Computed values

With DFT-r2SCAN, we obtain for a (100)-oriented surface of Cu2O (Cmcm, no. 63) (11.0 Å thick layer) a calculated minimum direct energy gap of 1.045 eV. When bulk Cu2O (Pn-3m) is measured, the band gap is 2.2 eV (0 K). Calculations on a Sb-for-Si substitution (Sb(Si)) (next to 4 Mo, 1 Si and 4 Ti) in Ti2Mo3Si4 (P21/c, no. 14) (substitution level 1/16) with DFT-PBEsol yield a substitution energy of 2.00 eV. Calculations on BaS (F-43m, no. 216) with BEEF-vdW yield a calculated energy band gap of 2.80 eV. In experiments on BaS (rock salt, Fm-3m), the band gap is 3.8 eV (indirect). Calculations on neutral antisite As on the Pd sublattice (As(Pd)) (site 3 of 3) in La2Pd4As3Te (P-4m2, no. 115) (periodic cell with 30 atoms) with vdW-DF3-opt1 yield a density of electronic states g(E) within roughly 0.4 eV on either side of the Fermi level of 0.460 states/eV per atom. Calculations on a (001) thin film of BaMgS2 (thickness ≈ 9 Å, indices referred to the ordered cell) with DFT (LDA) yield an electron affinity of 2.63 eV. Calculations on a neutral Ag-site vacancy (V(Ag)) (next to 7 Ag, 2 Au and 2 Zn) in Au3Ag7Zn (P3, no. 143) (periodic cell with 33 atoms) with DFT-r2SCAN yield a density of electronic states g(E) within roughly 0.4 eV on either side of the Fermi level of 0.252 states/eV per atom. Calculations on a neutral Al-site vacancy (V(Al)) in IrAlF6 (R-3, no. 148) (32-atom supercell, referenced to the pure elements) with DFT (LDA) (remark: doubtful: it includes the strain energy of another functional's geometry) yield a formation enthalpy of 10.03 eV. With r2SCAN+SOC, we obtain for neutral antisite Cd on the Te sublattice (Cd(Te)) (next to 4 Cd and 2 Sn) in CdSn4Te5 (I4/mmm, no. 139) (periodic cell with 50 atoms) a density of electronic states g(E) within roughly 0.4 eV on either side of the Fermi level of 0.196 states/eV per atom. With r2SCAN+rVV10, we obtain for Ge substituting for Al (next to 6 Ni and 2 Ru) in RuNi2Al3 (P-3m1) (1 in 18) a substitution energy of 1.19 eV. With HSEsol, we obtain for a (110)-oriented surface of Mg2AuAg (Fm-3m, no. 225) (13.9 Å thick layer) a density of electronic states g(E) within roughly 0.2 eV on either side of the Fermi level of 0.285 states/eV per atom. Calculations on Mn substituting for Cu in NaCuZrS3 (Cmcm) (1 in 6) with DFT-r2SCAN yield a lattice parameter a of 3.709 Å, a b-axis lattice constant of 13.00 Å, a lattice constant c of 9.841 Å, a mean distance between the dopant and its 4 nearest neighbours of 2.325 Å and a ΔV_atom/V_atom of 0.935 %. With DFT (LDA), we obtain for Sc4SbTe2S2 (C2/m, no. 12) (remark: doubtful: it includes the strain energy of another functional's geometry) a formation energy from the elements of -1.57 eV per atom.